Calculated properties

Within r2SCAN on r2SCAN+rVV10 geometries, an m-Hf<sub>0.5</sub>Zr<sub>0.5</sub>O<sub>2</sub> (110) slab in vacuum (P21/c, 8 cation layers) (Hf and Zr planes interleaved one by one, -1.5% applied biaxial strain, both faces bare) (remark: not checked against measurements) is found to have a surface energy (mean of both faces, relative to the equally strained crystal) of 1.65 J/m², an energy relative to the bulk monoclinic (P21/c) phase without strain of 500.9 meV per cation, an energy of the equally strained crystal that it was cut from relative to the bulk monoclinic (P21/c) phase without strain of 24.9 meV per cation and a magnitude of the difference between its faces' vacuum levels of 0.05 eV.
a substrate-free HfO<sub>2</sub> film 4 cation layers thick, cut parallel to the (110) plane of the tetragonal P42/nmc crystal (indexing cell 3.6 Å × 3.6 Å × 5.2 Å, H<sub>2</sub>O uptake of 2 per 26 Å² per side) was studied in LDA on r2SCAN+rVV10 geometries (remark: the same calculation in r2SCAN+rVV10 missed its lab check), where its surface energy (mean of both faces, relative to the crystal and free H2O at 0 K) equals -0.68 J/m².
Within one-shot HSE06 on r2SCAN+rVV10 orbitals and geometries, a substrate-free ZrO<sub>2</sub> film 6 cation layers thick, cut parallel to the (001) plane of the tetragonal P42/nmc crystal (Miller indices referred to a 3.6 × 3.6 × 5.2 Å cell, clean surface) (remark: not checked against measurements) is found to have a surface energy (mean of both faces) of 1.27 J/m², an energy relative to the bulk monoclinic (P21/c) phase of 437.9 meV per cation and an energy of the crystal that it was cut from relative to the bulk monoclinic (P21/c) phase of 96.6 meV per cation.
a free-standing slab model of the anatase (I41/amd) TiO<sub>2</sub> (112) surface containing 3 cation layers (clean surface) was studied in r2SCAN on r2SCAN+rVV10 geometries (remark: not checked against measurements), where its surface energy (mean of both faces) equals 0.96 J/m² and its magnitude of the difference between its faces' vacuum levels equals 0.00 eV.